compound & case & theory & remark & energy of the products relative to the reactants [eV] \\
\hline
adsorbate-free Ru(0001) & reaction C5H5* → C5H4* + H* (ligand's decomposition on a metal; following CpH → C5H5* + H), 1.01 nm² simulation cell & RPBE//r2SCAN+rVV10 & not checked against measurements & 0.40 \\